Computed values

r2SCAN+rVV10 run on C12H11IN2S (space group Cc) finished: number of electrons in occupied 3p states per S atom = 3.7, centre of gravity of the occupied S 3p states with respect to the top of the valence band = -4.59 eV, number of electrons in occupied 5p states per I atom = 5.8, centre of gravity of the occupied I 5p states with respect to the top of the valence band = -0.23 eV
r²SCAN run on Zr2Pd3Au4 (space group C2/m) finished: product of resistivity and electron mean free path along the least favourable axis = 27.0 ×10⁻¹⁶ Ω m²
r²SCAN run on PbZnBP2O9 (space group P-1) finished: bulk elastic modulus = 58 GPa
r²SCAN run on LaMn4Sb12 (space group Im-3) finished: V_zz at the La nucleus = -1.44 ×10²¹ V/m², quadrupole asymmetry parameter for lanthanum = 0.84, La NQCC (absolute value) = 7.16 MHz, max. NQR freq. (La) = 1.42 MHz, V_zz at the Mn nucleus = 0.27 ×10²¹ V/m², quadrupole asymmetry parameter for manganese = 0.63
r2SCAN+rVV10 run on C12H10CoN6O6 (space group P21/c) finished: onset of opposite-spin states below the top of the valence band = 0.40 eV, energy separation between the spin-up and spin-down conduction band minima = 0.40 eV
r²SCAN run on Mn3Au11 (space group C2/m) finished: minimum Mn–Au interatomic distance = 2.84 angstrom, Au–Au nearest-neighbor distance = 2.85 angstrom
r2SCAN+rVV10 run on C12H6F2N2O2 (space group P-1) finished: number of electrons in occupied 2p states per N atom = 3.5, centre of gravity of the occupied N 2p states with respect to the top of the valence band = -5.10 eV, number of electrons in occupied 2p states per F atom = 5.0, centre of gravity of the occupied F 2p states with respect to the top of the valence band = -6.76 eV
r2SCAN+U+rVV10 run on TlMnSbCl6 (space group P312) finished: average volume per atom = 30 A^3/atom
r2SCAN+U run on orthorhombic perovskite neodymium cobaltate finished: m_h* (∥ a) = 2.4 m0, b-axis hole mass m_h,b = 3.7 m0, c-axis hole mass m_h,c = 6.6 m0
r²SCAN run on BaCoAgP (space group P4/nmm) finished: Co NQCC (absolute value) = 25.5 MHz, max. NQR freq. (Co) = 5.46 MHz, V_zz at the Ag nucleus = 12.6 ×10²¹ V/m², quadrupole asymmetry parameter for silver = 0.00, V_zz at the P nucleus = 0.18 ×10²¹ V/m², quadrupole asymmetry parameter for phosphorus = 0.00
r2SCAN+U run on RbMnHP3O10 (space group C2) finished: calculated density = 2.93 g/cc
r²SCAN run on La7Pt2Au2 (space group Imm2) finished: average volume per atom = 31 A^3/atom